According to r2SCAN meta-GGA, ScMoGa intermetallic (Imma, orthorhombic) (remark: metallic, and in good metals electrons carry most of the heat) has a bulk-to-shear modulus ratio of 1.92, a longitudinal wave velocity of 5.90 km/s, a S-wave velocity V_S of 3.27 km/s, a Debye-averaged speed of sound of 3.65 km/s, a Debye temperature of 418 K and a minimum lattice contribution to the thermal conductivity of 1.0 W m⁻¹ K⁻¹.

According to r2SCAN meta-GGA, BaSr2MgSi2O8 (P-3m1) has a bulk-to-shear modulus ratio of 1.58, a longitudinal wave velocity of 6.57 km/s, a S-wave velocity V_S of 3.85 km/s, a Debye-averaged speed of sound of 4.27 km/s, a Debye temperature of 539 K and a minimum lattice contribution to the thermal conductivity of 1.4 W m⁻¹ K⁻¹.

According to r2SCAN meta-GGA, Ca3IrO6 (P21/c) has a bulk-to-shear modulus ratio of 2.09, a longitudinal wave velocity of 6.32 km/s, a S-wave velocity V_S of 3.42 km/s, a Debye-averaged speed of sound of 3.81 km/s, a Debye temperature of 486 K and a minimum lattice contribution to the thermal conductivity of 1.3 W m⁻¹ K⁻¹.

At the r2SCAN meta-GGA level, La8RuRh3 (C222) (remark: metallic, and in good metals electrons carry most of the heat) shows a bulk-to-shear modulus ratio of 2.28, a longitudinal wave velocity of 2.79 km/s, a S-wave velocity V_S of 1.47 km/s, a Debye-averaged speed of sound of 1.64 km/s, a Debye temperature of 152 K and a minimum lattice contribution to the thermal conductivity of 0.31 W m⁻¹ K⁻¹.